{"formula": "amorphous SiO2 with 4.1 OH per 100 Å² of surface", "case": "inhibitor layer of 1-hexene (bound by BuCHCH2 + H* → C6H13*), 1.45 nm² cell", "xc": "ωB97M-V//r2SCAN+rVV10", "remark": "r2SCAN+rVV10 missed its lab check on layers' densities and losses; one patch of a glass that a learned potential made; the slab has a lower form; this layer may not form", "stepwise reaction energy per added molecule for a coverage increase from 0 to 0.7 molecules/nm² [eV]": -1.30, "stepwise reaction energy per added molecule for a coverage increase from 0.7 to 1.4 molecules/nm² [eV]": -1.11, "stepwise reaction energy per added molecule for a coverage increase from 1.4 to 2.1 molecules/nm² [eV]": -1.18, "stepwise reaction energy per added molecule for a coverage increase from 2.1 to 2.8 molecules/nm² [eV]": -1.07, "stepwise reaction energy per added molecule for a coverage increase from 2.8 to 3.4 molecules/nm² [eV]": -0.94, "stepwise reaction energy per added molecule for a coverage increase from 3.4 to 4.1 molecules/nm² [eV]": -0.15}
{"formula": "clean Ru(0001)", "case": "ordered monolayer of the carboxylic acid C12H24O2 (R-COOH → RCOO* + ½ H2, R = undecyl)", "xc": "BEEF-vdW on rev-vdW-DF2 geometries", "remark": "not checked against measurements; a small difference, which magnifies errors", "ΔE per added molecule (3.97 → 4.54 molecules/nm², ΔE < 0 favorable) [eV]": -1.8, "ΔE per added molecule (4.54 → 5.29 molecules/nm², ΔE < 0 favorable) [eV]": -2.1}
{"formula": "clean Cu(100)", "case": "ordered monolayer of the phosphonic acid C6H7O3P (R-PO(OH)2 → RPO3H* + ½ H2, R = phenyl)", "xc": "rev-vdW-DF2", "remark": "not checked against measurements; a small difference, which magnifies errors; at one density or more, a proton has passed between the heads, so the equation gives their average form", "ΔE per added molecule (4.51 → 5.26 molecules/nm², ΔE < 0 favorable) [eV]": 0.0}
{"formula": "amorphous Al2O3 with 7.2 OH per 100 Å² of surface", "case": "inhibitor layer of acetic acid (bound by AcOH + OH* → C2H3O2* + H2O), 1.11 nm² cell", "xc": "HSE06-D3(BJ)//r2SCAN+rVV10", "remark": "r2SCAN+rVV10 missed its lab check on layers' densities and losses; one patch of a glass that a learned potential made; the full layer is unfavourable at 200 °C and 100 Pa; the slab has a lower form", "stepwise reaction energy per added molecule for a coverage increase from 4.5 to 5.4 molecules/nm² [eV]": 0.15, "stepwise reaction energy per added molecule for a coverage increase from 5.4 to 6.3 molecules/nm² [eV]": 0.46}
{"formula": "bare monoclinic HfO2(-111)", "case": "ordered monolayer of the thiol C18H38S (R-SH → RS* + H*, R = octadecyl, H* on a surface anion)", "xc": "r2SCAN+rVV10 on rev-vdW-DF2 geometries", "remark": "not checked against measurements; a small difference, which magnifies errors; at one density or more, protons moved, so the layer isn't quite the equation's product", "ΔE per added molecule (2.29 → 4.58 molecules/nm², ΔE < 0 favorable) [eV]": -2.3}
{"formula": "(001) face of bare monoclinic WO3", "case": "ordered monolayer of the thiol C11H24S (R-SH → RS* + H*, R = undecyl, H* on a surface anion)", "xc": "optB88-vdW on rev-vdW-DF2 geometries", "remark": "not checked against measurements; a small difference, which magnifies errors; at one density or more, protons moved, so the layer isn't quite the equation's product", "ΔE per added molecule (1.84 → 3.69 molecules/nm², ΔE < 0 favorable) [eV]": -2.4}
{"formula": "bare wurtzite ZnO(10-10)", "case": "ordered monolayer of the thiol C12H26S (R-SH → RS* + H*, R = dodecyl, H* on a surface anion)", "xc": "r2SCAN+rVV10 on rev-vdW-DF2 geometries", "remark": "not checked against measurements; a small difference, which magnifies errors", "ΔE per added molecule (2.98 → 3.98 molecules/nm², ΔE < 0 favorable) [eV]": -2.6, "ΔE per added molecule (3.98 → 4.47 molecules/nm², ΔE < 0 favorable) [eV]": -2.6}
{"formula": "bare W(110)", "case": "inhibitor layer of imidazole (bound by imidazole → C3H3N2* + ½ H2), 1.48 nm² cell", "xc": "rev-vdW-DF2//r2SCAN+rVV10", "remark": "r2SCAN+rVV10 missed its lab check on layers' densities and losses", "stepwise reaction energy per added molecule for a coverage increase from 4 to 4.7 molecules/nm² [eV]": -1.41, "stepwise reaction energy per added molecule for a coverage increase from 4.7 to 5.4 molecules/nm² [eV]": -0.86, "stepwise reaction energy per added molecule for a coverage increase from 5.4 to 6.1 molecules/nm² [eV]": -0.49, "stepwise reaction energy per added molecule for a coverage increase from 6.1 to 6.7 molecules/nm² [eV]": 0.97}
{"formula": "clean Au(111)", "case": "ordered monolayer of the thiol C11H24S (R-SH → RS* + ½ H2, R = undecyl)", "xc": "r2SCAN+rVV10 on rev-vdW-DF2 geometries", "remark": "not checked against measurements; without the metal adatoms that real thiolates bind; without the herringbone reconstruction; a small difference, which magnifies errors", "ΔE per added molecule (3.92 → 4.58 molecules/nm², ΔE < 0 favorable) [eV]": -1.5, "ΔE per added molecule (4.58 → 5.49 molecules/nm², ΔE < 0 favorable) [eV]": -0.7}
{"formula": "clean Mo(110)", "case": "inhibitor layer of diethyl disulfide (bound by Et2S2 → 2 C2H5S*), 1.54 nm² cell", "xc": "RPBE//r2SCAN+rVV10", "remark": "r2SCAN+rVV10 missed its lab check on layers' densities and losses", "stepwise reaction energy per added molecule for a coverage increase from 0 to 0.7 molecules/nm² [eV]": -3.93, "stepwise reaction energy per added molecule for a coverage increase from 0.7 to 1.3 molecules/nm² [eV]": -3.74, "stepwise reaction energy per added molecule for a coverage increase from 1.3 to 2 molecules/nm² [eV]": -3.10, "stepwise reaction energy per added molecule for a coverage increase from 2 to 2.6 molecules/nm² [eV]": -1.80, "stepwise reaction energy per added molecule for a coverage increase from 2.6 to 3.3 molecules/nm² [eV]": -0.28}
{"formula": "clean TiN(100) surface", "case": "ordered monolayer of the thiol C11H24S (R-SH → RS* + ½ H2, R = undecyl)", "xc": "BEEF-vdW on rev-vdW-DF2 geometries", "remark": "not checked against measurements; a small difference, which magnifies errors", "ΔE per added molecule (3.20 → 3.74 molecules/nm², ΔE < 0 favorable) [eV]": 0.4, "ΔE per added molecule (3.74 → 4.48 molecules/nm², ΔE < 0 favorable) [eV]": -2.7}
{"formula": "β-Si3N4(0001) slab carrying 6.0 OH and 6.0 NH surface groups per nm²", "case": "inhibitor layer of trimethoxy(propyl)silane (bound by Si(nPr)(OMe)3 + H* → SiC5H13O2* + CH4O), 1.50 nm² cell", "xc": "r2SCAN+rVV10", "remark": "this method missed its lab check on layers' densities and losses; the slab has a lower form; this layer may not form", "stepwise reaction energy per added molecule for a coverage increase from 0 to 0.7 molecules/nm² [eV]": -0.86, "stepwise reaction energy per added molecule for a coverage increase from 0.7 to 1.3 molecules/nm² [eV]": -0.82, "stepwise reaction energy per added molecule for a coverage increase from 1.3 to 2 molecules/nm² [eV]": -0.82, "stepwise reaction energy per added molecule for a coverage increase from 2 to 2.7 molecules/nm² [eV]": 0.13}